Computed values

According to DFT (r2SCAN), Ni₃BeSi₄ (R-3m, no. 166) has a G-modulus of 101 GPa and a modulus of elasticity of 255 GPa.
At the r²SCAN+rVV10 level, Ce2Fe3Ni (R-3m) shows a volume per atom of 16 Å3/atom.
At the DFT (r2SCAN) level, YGa₃Ge (P6₃mc, no. 186) shows a volume per atom of 22 Å3/atom.
According to r²SCAN+U, NaCo(CO₃)₂ (R-3, no. 148) has a density ρ of 3.46 g/cm^3 and an energy relative to competing phases of -15 meV atom⁻¹.
At the r²SCAN+DMFT at 600 K with a fixed double counting, paramagnetic level, V2Rh5Ga2Al (R-3m) (double counting: fixed, bands: r2scan, kelvin: 600) shows a charge gap of the paramagnetic DMFT solution of 0.0 eV, a largest persistent on-site moment along one axis in the paramagnetic DMFT solution of 0.94 Bohr magnetons and a largest single-axis instantaneous local moment from dynamical mean-field theory of 1.94 Bohr magnetons.
According to DFT (r2SCAN), Co3ZnGa3 (Pnma) has a heat of formation of -0.2 eV per atom.
At the r²SCAN+rVV10 level, Ag₃ScZrTe₅ (Cm, no. 8) shows a heat of formation of -0.6 eV per atom.
According to DFT (r2SCAN), U₃Si (P6₃/mmc, no. 194) has a density ρ of 16.17 g/cm^3, an energy relative to competing phases of 124 meV atom⁻¹, a cohesive energy of 5.40 eV per atom and a density of states at the Fermi level of 1.65 per eV per atom. When U3Si (body-centered tetragonal, I4/mcm) is measured, the density is 15.58 g/cm³ (X-ray diffraction).
At the DFT (r2SCAN) level, YNbCo (P4/nmm, no. 129) (remark: the magnetic order is undecided) shows a net magnetic moment μ of 0.2 μB per atom.
At the r²SCAN+rVV10 level, a (10-11) slab of Nb₄Mn₄Fe₉Os₃Ge₄ (R3, no. 146) shows a surface energy σ of 2.6 J m⁻².
According to DFT (r2SCAN), CuSc₃O₆ (R3, no. 146) has a heat of formation of -3.0 eV per atom.
At the r²SCAN+DMFT at 600 K with a fixed double counting level, NiPd₂Zn (I4/mmm, no. 139) shows a magnetic-ion PDOS normalized to the total DOS at the poorer DMFT gap edge (0 when the gap is absent or determined by a wide band) of 0.00 %.